r²SCAN gives tetragonal MoFe31Pd32 (space group I4/mmm, #139) a net magnetic moment μ of 1.67 μB/atom.